Computed values

A (100) film of Cd3Zn2S5 (about 8 Å thick ({110} on the underlying cubic axes), with Te for the outermost S) was studied in sX-LDA, where its calculated direct gap Eg,dir equals 1.643 eV.

Within HISS, a (11-20)-oriented surface of Cu4Pt3 (R3m) (5.3 Å thick) (remark: doubtful: it includes the strain energy of another functional's geometry) is found to have a surface energy σ of 1.97 J m-2.

Within PET-OMat-S (machine-learned potential), a Pb_Ge center in L12 GeNi3 (1 out of 8) is found to have an energy of substitution of 2.06 eV.

Within r2SCAN+SOC, Ba2F6Mg (P-3m1) is found to have a hole effective mass (harmonic mean over directions) of 1.764 m₀.

Within r2SCAN+D3(BJ), a (110)-oriented surface of AgCa3Mg2 (P4/mmm) (5.2 Å thick) is found to have a work function of 2.78 eV.

A H_i^{0} center in double perovskite CoLa2O6Pt (40-site supercell) was studied in DFT-r2SCAN, where its max. displacement of host atoms equals 0.249 angstrom.

Within SOGGA, a Cr_Sn center in Ag2ZnSnS4 (silver zinc tin sulfide) (I-42m) (1 out of 4) is found to have a total spin magnetic moment of the cell of 1.932 Bohr magnetons and a largest single-site spin moment (m_max) of 1.927 Bohr magnetons.

Al4CuRh5 (P4/mmm) was studied in SevenNet-l3i5 (machine-learned potential), where its cell volume per atom equals 13.6 Å3/atom.

MoRhTaTi (F-43m) was studied in DFT-r2SCAN, where its cell volume per atom equals 15.6 Å3/atom.

A Nb_Zr center in a sheet of Hf2S4Se2Zr (1 out of 4) was studied in DFT-HSE06 (remark: doubtful: it includes the strain energy of another functional's geometry), where its energy of substitution equals 2.32 eV.

A neutral Te-on-Se antisite (site 1 of 4) in Mn3Se4Te2 (P3m1) (36-atom cell, from the pure elements) was studied in rMS-RPBEl (remark: doubtful: it includes the strain energy of another functional's geometry), where its energy of formation equals 0.21 eV.

Within DFT-HSE06, CsKO4Pt2 (Amm2) is found to have an average DOS within approximately ±0.2 eV of the Fermi level of 0.443 states/eV per atom.

Within PBEsol+U, CdSnO3 (cadmium metastannate) (R-3c) is found to have a cell volume per atom of 12.4 Å3/atom.

A (110)-oriented surface of Al4NiSc (P2_1/m) (3.8 Å thick) was studied in DFT-PBEsol, where its surface energy σ equals 1.74 J m-2.

A (001)-oriented surface of As2Ca (Pnma) (5.2 Å thick) was studied in DFT-HSE06 (remark: doubtful: it includes the strain energy of another functional's geometry), where its surface energy σ equals 0.67 J m-2.

Within DFT (LDA), Cu2O4Zn (Fd-3m) is found to have a magnetic moment of 0.36 Bohr magnetons per atom.

Within TM, a sheet of PbGeI4 (C2/m) (4 layers) is found to have an E_vac − E_CBM of 3.82 eV.

Within DFT-PBEsol, the (100) surface of K2PdS2 (Immm) (9.0 Å film) is found to have a calculated E_gap of 0.00 eV.

A (110)-oriented surface of AlTa2W (P4/mmm) (7.0 Å thick) was studied in DFT-HSE06, where its average DOS within approximately ±0.2 eV of the Fermi level equals 0.560 states/eV per atom.

Na substituting for Se in beta-GaSe (P63/mmc) (1 in 16) was studied in r2SCAN+D3(BJ) (remark: doubtful: the moment doesn't fit the electron count, so bands are partly filled on this k-mesh), where its total spin magnetic moment of the cell equals 0.778 Bohr magnetons and its largest single-site spin moment (m_max) equals 0.076 Bohr magnetons.

Within BEEF-vdW, Cd3Hg2O6Zn (Cm) is found to have a cell volume per atom of 15.4 Å3/atom.

Within PET-OMat-S (machine-learned potential), Sc2PBi (P63/mmc) is found to have a ΔHf of -1.08 eV/atom.

A Ti_Hf center (site 1 of 2) in Hf2InTe4 (P2/m) (1 out of 8) was studied in vdW-DF-C09, where its average DOS within approximately ±0.4 eV of the Fermi level equals 0.476 states/eV per atom.

Within DFT-r2SCAN, a V_Mo^{0} center (site 3 of 3) in Hf2Mo3N6Ti (P1) (36-site supercell) is found to have an average DOS within approximately ±0.4 eV of the Fermi level of 0.312 states/eV per atom.

A (100)-oriented surface of beta-bismuth trifluoride (13.0 Å thick) was studied in r2SCAN+D4, where its surface energy σ equals 0.64 J m-2.

A Pb_In center (site 1 of 3) in In8La2Rh (Cmmm) (1 out of 24) was studied in DFT-r2SCAN, where its energy of substitution equals 0.01 eV.

Within DFT-r2SCAN, a (100)-oriented surface of BaFeP2W (I-4m2) (3.8 Å thick) is found to have a surface energy σ of 1.28 J m-2.

Within DFT-r2SCAN, S substituting for Te (site 2 of 2) in Nb2Te (C2/m) (1 in 12) is found to have a lattice parameter a of 14.61 angstrom, a cell parameter along the b axis of 3.545 angstrom, a lattice parameter c of 9.586 angstrom, a doped-site bond distance d_avg, averaged over the 6 nearest neighbours of 2.644 angstrom and a relative change in mean atomic volume of -1.146 %.

An I_Se center (site 2 of 3) in Ga3InSe3Te (P3m1) (1 out of 12) was studied in SevenNet-l3i5+D3(BJ) (machine-learned potential), where its energy of substitution equals 0.20 eV.

A (11-20) thin film of AsCuSr (~8 Å thick, indexed on the ordered crystal's axes) was studied in BLYP, where its E_vac − E_CBM equals 2.54 eV.

Within DFT-r2SCAN, Ti3MoRh (Cmcm) is found to have a lattice parameter a of 4.412 angstrom, a cell parameter along the b axis of 15.74 angstrom, a lattice parameter c of 4.438 angstrom, a density of 7.381 g/cm^3, an average nearest-neighbor distance ⟨dNN⟩ of 2.653 angstrom and a shortest nearest-neighbor distance of 2.630 angstrom.

A F_i^{0} center in ordered Ga0.75Al0.25Sb (P-4m2) (32-site supercell) was studied in DFT-r2SCAN, where its calculated width of the largest electronic gap close to EF equals 0.331 eV and its calculated E_gap (HOMO-LUMO) equals 0.331 eV.